{"formula": "Al4TaTi3", "sg": "C2/m", "xc": "PBEsol", "remark": "without LO-TO splitting", "top zone-centre optical mode [cm^-1]": 336}
{"formula": "WTaNb4", "sg": "P2/m", "xc": "r²SCAN", "DOS near EF (about ±0.4 eV) [states/eV per atom]": 1.149, "Γ-point frequency of the computational cell's topmost phonon branch [cm^-1]": 217.1, "mixing enthalpy with respect to I4/mmm Nb2W and I4/mmm Nb2Ta [meV per atom]": 8.424}
{"formula": "Sn3GeTe4", "sg": "P3m1", "xc": "vdW-DF3-opt2", "mean atomic volume [Å³/atom]": 34}
{"formula": "AlGaBAs3", "sg": "Imm2", "xc": "MACE-MPA-0 (machine-learned potential)", "Debye temperature derived from elastic moduli [K]": 336.7}
{"formula": "InZnAuTi", "sg": "F-43m", "xc": "PBEsol", "K0 [GPa]": 122}
{"formula": "Cd2SrK2S4", "sg": "C2/m", "xc": "HSE06", "Cd-site bond length averaged over the 4 nearest neighbours [angstrom]": 2.579}
{"formula": "PtPb3S7Te", "sg": "R3m", "xc": "rev-vdW-DF2", "E_f [eV/atom]": -0.2}
{"formula": "AlBiPAs", "sg": "P-4m2", "xc": "r²SCAN", "DOS near EF (about ±0.2 eV) [states/eV per atom]": 0.148}
{"formula": "SnPb2Mg2S5", "sg": "R3m", "xc": "r²SCAN", "remark": "without LO-TO splitting", "top zone-centre optical mode [cm^-1]": 325}
{"formula": "Fe2Ga3", "sg": "P-3m1", "xc": "optB88-vdW", "DOS near EF (about ±0.2 eV) [states/eV per atom]": 0.625, "spin polarization ratio near the Fermi energy [%]": -51.06, "largest atomic spin magnetic moment [μ_B]": 1.990}
{"formula": "Rh5Ni", "sg": "P4/mmm", "case": "+1% uniaxial strain along [001]", "xc": "HSE06", "calculated band gap [eV]": 0.0}
{"formula": "Ca2SrSSe2", "sg": "Immm", "xc": "HSE06", "transverse sound velocity vt of the polycrystalline aggregate [km/s]": 3.032, "Debye temperature derived from elastic moduli [K]": 334.5}
{"formula": "GaAlTe2", "sg": "Cm", "xc": "r²SCAN+D3(BJ)", "cell parameter a [angstrom]": 17.80, "unit-cell edge length b [angstrom]": 4.093, "cell parameter along the c axis [angstrom]": 10.64, "density [g cm⁻³]": 4.711, "mean distance to the closest neighbouring atom [angstrom]": 2.561, "conventional unit cell angle β [°]": 106.2}
{"formula": "SnCdRbCsCl6", "sg": "R3", "xc": "WC", "calculated direct band gap [eV]": 2.522}
{"formula": "TlIn4I4Br", "sg": "Immm", "xc": "HSE06", "E_f [eV/atom]": -0.7}
{"formula": "Nb2CSi", "sg": "Pmm2", "case": "at the lattice parameters of W2CSi", "xc": "PBEsol", "DOS near EF (about ±0.2 eV) [states/eV per atom]": 0.692, "average Fermi velocity [10⁵ m/s]": 3.053, "Drude plasma energy ħω_p averaged over directions [eV]": 4.282, "direction-averaged ρλ [10⁻¹⁶ Ω m²]": 10.51}
{"formula": "La3FeSb", "sg": "P4mm", "xc": "r²SCAN", "cell parameter a [angstrom]": 5.290, "cell parameter along the c axis [angstrom]": 5.146, "density [g cm⁻³]": 6.852}
{"formula": "Mo5TiGe2", "sg": "P-4m2", "xc": "PBEsol", "remark": "without LO-TO splitting", "top zone-centre optical mode [cm^-1]": 347}
{"formula": "Y2Ni2Al", "sg": "Immm", "xc": "SevenNet-l3i5 (machine-learned potential)", "E_f [eV/atom]": -0.6}
{"formula": "Ga3PAsSb", "sg": "Cm", "case": "at the lattice parameters of In3PAsSb", "xc": "r²SCAN", "remark": "without LO-TO splitting", "top zone-centre optical mode [cm^-1]": 267}
{"formula": "VCs2I3F", "sg": "Immm", "xc": "PBEsol", "mean atomic volume [Å³/atom]": 35}
{"formula": "AlBiO2", "sg": "C2/m", "xc": "MACE-MPA-0 (machine-learned potential)", "E_f [eV/atom]": -2.0}
{"formula": "Zn2HgMgTe4", "sg": "P3m1", "case": "biaxially strained by -2% in the (0001) plane", "xc": "HSE06", "remark": "without LO-TO splitting", "top zone-centre optical mode [cm^-1]": 281}
{"formula": "RaAlInTe4", "sg": "I222", "case": "-2.4% uniaxial strain along [100]", "xc": "r²SCAN", "lowest optical phonon frequency at Γ (imaginary shown as negative) [cm^-1]": 22.84}
{"formula": "IrO2", "sg": "P42/mnm", "case": "+1.5% uniaxial strain along [001]", "xc": "SevenNet-0 (machine-learned potential)", "strain energy [meV per atom]": 1.778, "uniaxial stress σ (positive in tension) [GPa]": 3.412}
{"formula": "TaCo2B2", "sg": "I4/mmm", "xc": "SevenNet-l3i5 (machine-learned potential)", "K0 [GPa]": 295}
{"formula": "TlCdKCl6", "sg": "P312", "xc": "LDA", "remark": "doubtful: it relaxed to a cell whose proportions differ from the given one's by over 8%; without LO-TO splitting", "top zone-centre optical mode [cm^-1]": 252}
{"formula": "GaLiRb2F6", "sg": "Fm-3m", "xc": "r²SCAN", "calculated band gap [eV]": 7.4}
{"formula": "Sn2Cu5Ag", "sg": "Amm2", "xc": "PBEsol", "lowest optical phonon frequency at Γ (imaginary shown as negative) [cm^-1]": 60.92}
{"formula": "Ti2Nb2VFe", "sg": "C2/m", "xc": "HSE06", "mean atomic volume [Å³/atom]": 16}
{"formula": "Au2Hf", "sg": "I4/mmm", "xc": "LDA", "mean atomic volume [Å³/atom]": 18}
{"formula": "Ag2AuPdSc2", "sg": "Amm2", "xc": "BEEF-vdW", "mean atomic volume [Å³/atom]": 19}